DFT results

Within detailed balance with unit sticking on RPBE//rev-vdW-DF2, Al(CH3)2F/D0_23-ZrAl3(110) (Al-terminated) (remark: the same calculation in rev-vdW-DF2 missed its lab check on binding energies; some starts fell apart, so it may be short-lived) is found to have a desorption rate constant at 200 °C, log10(k/s⁻¹) of 10.6, a desorption rate constant at 300 °C, log10(k/s⁻¹) of 11.9 and a desorption rate constant at 400 °C, log10(k/s⁻¹) of 12.8.
La on Hf's site next to interstitial Li in monoclinic HfO2 in P21/c (in its lowest form at each charge) was studied in HSE (remark: not checked against measurements), where its E(2+/+) - E_VBM equals 0.16 eV, its pressure derivative of the (+2/+1) level position above the valence-band maximum equals 30 meV/GPa and its pressure derivative of the (+2/+1) level depth below the conduction-band minimum equals -30 meV/GPa.
Within DD-r2SCAN, substitutional copper on the zinc site (Cu_Zn) in zinc-blende ZnTe (M_tot = 1 μ_B at q = 0, M_tot = 0 μ_B at q = -1) (remark: such values missed their lab check) is found to have an emission bandwidth at 0 K for electron capture by a center of charge 0 of 0.10 eV and an emission FWHM at 0 K for hole capture in charge state -1 of 0.09 eV.
Be on Si's site next to P on Si's site in 4H-SiC in P63mc (4H polytype, charge -1, Cs symmetry) was studied in HSE06 at r2SCAN's lattice, where its mean P–C distance (defect P to 3 C neighbours) equals 1.807 Å.
the reaction SiH3CH3* → SiH2CH3* + H* on Si-terminated PtSi(011) (axes b < a < c) precovered with 4.4 PF3 per nm² (1.58 nm² cell) was studied in RPBE//rev-vdW-DF2 (remark: the layer has a lower arrangement that the search missed; counts from the reactant's rearranged layer; the search may have missed a lower arrangement of the layer; any barrier to entering the layer is left out), where its transition-state energy relative to the gas-phase reactant equals 1.17 eV.
A Ga atom (bonded to 4 O; 3.61 Å from the defect) at an O vacancy holding two H (charge 0; as two H on metals; the missing O was bonded to 1 In and 2 Ga; nearest metals In at 1.9 Å, Ga at 2.0 Å, Ga at 2.5 Å, Ga at 3.2 Å and Ga at 3.6 Å) in amorphous 2:3:1 indium-gallium-zinc oxide was studied in LAK on r2SCAN geometries (remark: such values missed their lab check; a learned potential made the glass; includes a lasting rearrangement of the glass), where its ⁷¹Ga QCC (C_Q) equals -15.1 MHz.
Within r²SCAN, layered hexagonal (held flat) AlN with Sr on 8.33% of the cation sites and Ti on 8.33% of the cation sites (stress-free, one quasi-random Al40Sr4Ti4N48 cell) (remark: not checked against measurements) is found to have a lattice parameter a of 3.384 Å and a lattice parameter c of 4.310 Å.
Within transition-state theory on rev-vdW-DF2//r2SCAN+rVV10, the etch step (*O)SiF3 + HCl(g) → *OH + SiClF3(g) (HCl breaking the last Si-O back bond; once the site has reacted with 2 HF) on α-cristobalite SiO2(101) with 4.9 NH2 per 100 Å² (1.63 nm² surface cell) (remark: r2SCAN+rVV10 missed its lab check on barriers; a higher saddle may lie on the way; the surface is metastable, as it has a lower form) is found to have a log₁₀ of the barrier-crossing rate (s⁻¹ per free site) from the gas phase at 250 °C and 1 Torr of -6.6 and a log₁₀ of the barrier-crossing rate (s⁻¹ per free site) from the gas phase at 600 °C and 1 Torr of -3.1.
Within PBEsol on HSE06 geometries, a substitutional tellurium dopant adjacent to a substitutional zinc dopant (Te_Si–Zn_Si) in diamond cubic Si in No. 227 (charge +1, spin 1/2, about Cs symmetry, nucleus: Si with 4 Si at 2.36 to 2.37 Å, 3.8 Å from the atom with the most spin, mean of 2 alike) (remark: probably depends on the cell's size; the isotropic part lacks core polarization) is found to have a ²⁹Si a_iso of -5.54 MHz and a ²⁹Si anisotropic hyperfine parameter b (with A∥ = a + 2b) of -3.14 MHz.
Within r2SCAN+rVV10, the ligand transfer F* + SiH2Cl2 → Cl* + SiH2FCl, which hands Cl to a top Zn atom (originally bonded to 4 F and 1 O) on F-terminated wurtzite ZnO(10-10) with 11.9 F/nm² (1.34 nm² surface cell) (remark: the surface is metastable, as it has a lower form) is found to have a length of the newly formed Cl-Zn bond in the product of 2.29 Å.
Cl on O's site next to Sr on Zr's site in monoclinic ZrO2 in P21/c (charge +3, on the O site with 3 Zr at 2.05 to 2.16 Å, atom: O with 1 Cl at 1.71 Å, 2 Zr at 2.17 to 2.39 Å and 1 Sr at 2.36 Å, 1.7 Å from the defect) was studied in PBEsol ΔSCF on r2SCAN geometries (remark: such values missed their lab check; less sure, as charge may have moved towards the hole), where its O 1s core-level shift relative to the same site in the perfect crystal equals 2.22 eV and its O 1s core-level shift with respect to the site-averaged pristine bulk value equals 2.00 eV.
Within r²SCAN, an O atom (bonded to 1 In and 4 Zn; to 4 Zn without the defect; 3.81 Å from the defect) at an O vacancy holding one H (charge -1; as H on metal; the missing O was bonded to 2 In and 2 Zn; nearest metals Zn at 1.8 Å, In at 2.3 Å, In at 2.4 Å, Zn at 2.7 Å and Zn at 3.6 Å) in amorphous In-Zn oxide (In:Zn = 1:5) (remark: such values missed their lab check; a learned potential made the glass; it may ionize in a larger cell; metals trap two of the electrons, and in HSE06 such forms are almost never as stable as charge +1) is found to have an electric quadrupole coupling constant C_Q of the O-17 nucleus of 2.81 MHz and an asymmetry parameter of the nuclear quadrupole interaction of 0.24.
Within B2GP-PLYP-D3(BJ)//ωB97X-D3(BJ), the gas-phase dissociative electron attachment e⁻ + Co(CO)2(NO)(PMe3) → Co(CO)2(PMe3)⁻ + NO (remark: not checked against measurements; the double hybrid and the other functionals disagree) is found to have a thermodynamic threshold (T = 0 K) of -2.23 eV.
gallium vacancy in the vicinity of the interface between a pseudomorphic In0.5Ga0.5As layer and InP(001) (in In0.5Ga0.5As, 8.1 Å from interface 1, bonded to 4 As atoms) was studied in HSE (remark: one site in one model; one charge is only metastable; the defect moves or rebonds away from this site; not converged with the cell's size; this method missed its lab check), where its +2/+1 trap level above the InP valence band edge equals -0.09 eV, its distance below the InP CBM of the Fermi level at which charge states +2 and +1 have equal formation energy equals 1.41 eV, its +1/0 trap level above the In0.5Ga0.5As valence band edge equals 0.94 eV, its distance below the In0.5Ga0.5As CBM of the Fermi level at which charge states +1 and 0 have equal formation energy equals -0.42 eV, its +1/0 trap level above the InP valence band edge equals 1.40 eV and its distance below the InP CBM of the Fermi level at which charge states +1 and 0 have equal formation energy equals -0.08 eV.
wurtzite ZnO with Ca on 25% of the cation sites ((0001) film at -1% biaxial strain, one quasi-random Zn36Ca12O48 cell, uniform polarization reversal through the layered hexagonal structure) was studied in LDA (remark: not checked against measurements), where its transition-state energy for polarization switching, relative to the initial polar state equals 197.8 meV per formula unit, its E_reversed − E_initial (dopants fixed in place) equals 5.5 meV per formula unit and its Ps = ΔP/2 along the c axis equals 78.8 μC cm⁻².
Substitutional gold on the aluminum site (Au_Al) in sapphire (Al2O3) (charge 0, spin 1, about C3 symmetry, nucleus: O with 3 Al at 1.84 to 2.00 Å and 1 Au at 2.16 Å, 2.16 Å from the atom with the most spin, mean of 3 alike) was studied in r2SCAN on HSE06 geometries (remark: in a test radical the isotropic part was over 25% off the all-electron value), where its ¹⁷O isotropic hyperfine coupling constant equals -39.6 MHz and its uniaxial hyperfine constant b of the oxygen-17 nucleus (A∥ = a + 2b) equals -15.1 MHz.
the CHCCHCHCHC* fragmentation step giving CCHCHCHC* + CH* on an Pt(111) slab was studied in harmonic transition-state theory on optB88-vdW//rev-vdW-DF2 (remark: the same calculation in rev-vdW-DF2 missed its lab check on barriers), where its base-10 logarithm of the forward reaction rate constant in s⁻¹ at 200 °C equals 1.0, its base-10 logarithm of the forward reaction rate constant in s⁻¹ at 300 °C equals 3.2, its base-10 logarithm of the forward reaction rate constant in s⁻¹ at 400 °C equals 4.7 and its lg(k_rev/s⁻¹) at 300 °C, site-normalised, unit coverages equals -1.3.
the reaction H2O* + I* → HI* + OH* on Mo(321) precovered with 6.3 I per nm² (1.11 nm² cell) was studied in rev-vdW-DF2 (remark: this method missed its lab check on clean surfaces' barriers; an adsorbed state may be short-lived), where its Ea,rev (from separately adsorbed products) equals 0.77 eV.
Within r²SCAN, an O atom (bonded to 2 In and 1 Ga; to 2 In, 1 Ga and 1 Zn without the defect; 3.51 Å from the defect) at interstitial H (charge +1; as a hydroxyl; nearest metals Zn at 2.4 Å, Ga at 2.5 Å, Zn at 2.5 Å, In at 2.9 Å and In at 3.1 Å) in amorphous 3:2:1 indium-gallium-zinc oxide (remark: not checked against measurements; a learned potential made the glass; without the cell's charged background, about 0.2 eV higher per unit of positive charge; with the core hole its sign may differ) is found to have a ΔEB(O 1s, initial state) with respect to the pristine-film O average of -0.23 eV and an initial-state ΔBE(O 1s) vs. the same atom without the defect of -0.32 eV.
adsorbed Co(CO)2 on CoAl(110) (mixed Al/Co termination, Al(CH3) precoverage 6.6 nm⁻²) (surface cell area 0.91 nm²) was studied in optB88-vdW//rev-vdW-DF2 (remark: the same calculation in rev-vdW-DF2 missed its lab check on clean surfaces; the layer rearranges into a higher form than its reference, and a lower one may exist; an adsorbed state may be short-lived), where its formation energy w.r.t. Co(s) + CH4(g) + H2O(g) + H2(g) equals 2.37 eV.
The reaction SiH2Cl2 → SiH2Cl* + Cl* (dissociative adsorption) on adsorbate-free Re(0001) (1.05 nm² surface cell) was studied in RPBE//r2SCAN+rVV10 (remark: not checked against measurements), where its adsorption energy before reaction, E(adsorbed) − E(separated) equals -1.55 eV and its reaction energy ΔE, separated reactants → product equals -2.01 eV.
The band of the bend of NH bonded to three Ga (2 modes per cell) at the reacting site after the step N-H* + SiMe3(NMe2) → N-SiMe3* + HNMe2 on GaN(10-10), with one NH2 on each top Ga and one H on each top N (1.0 nm² cell) was studied in GGA-PBEsol (remark: not checked against measurements; another conformer than in r2SCAN+rVV10; the product may have lower forms; rough, from few k-points), where its absolute IR intensity A per cell (E ∥ surface, both directions summed) equals 240 km/mol.
Ni on Y's site in cubic Y2O3 in Ia-3 (charge -1, spin 1, on the Y site with 6 O at a mean 2.28 Å, about S6 symmetry, nucleus: Ni with 6 O at 2.24 Å, part of the defect and with the most spin) was studied in r2SCAN on HSE06 geometries (remark: transition-metal guests' couplings missed their lab check; the orbital term is left out, and may be large), where its ⁶¹Ni anisotropic hyperfine coupling (A∥ − A_iso)/2 equals 6.56 MHz.
Within GGA-PBEsol, substitutional molybdenum on the indium site (Mo_In) in zinc-blende InAs (charge state +1, 2 unpaired electrons) is found to have a d_Mo–As (4 nearest As) of 2.46 Å.